2H-WTe2, Sn substituting for Te, substituted fraction x = 1/16 / r2SCAN+rVV10 / lattice parameter along the a axis: 3.515 Å / lattice parameter c: 14.32 Å / mean distance between the dopant and its 3 nearest neighbours: 2.893 Å / relative change in volume per atom: -0.539 %
tetragonal Pd8Zn2P (P4/mmm) / r2SCAN meta-GGA / lattice parameter along the a axis: 3.879 Å / lattice parameter c: 10.72 Å
cubic Cu3N (Pm-3m), Ti substituting for Cu, substituted fraction x = 1/24 / r2SCAN meta-GGA / lattice parameter along the a axis: 3.801 Å / mean distance between the dopant and its 2 nearest neighbours: 1.966 Å / relative change in volume per atom: 0.984 %
Ti4Ni4Ge3Si5 (Pm), Mn substituting for Ni (site 1 of 4), 1 in 8 / r2SCAN meta-GGA / lattice parameter along the a axis: 5.817 Å / cell parameter along the b axis: 3.005 Å / lattice parameter c: 13.10 Å / mean distance between the dopant and its 6 nearest neighbours: 2.434 Å / relative change in volume per atom: -0.096 %